[rSCAN] ScInN₂ [P4/mmm]: B0 = 199 GPa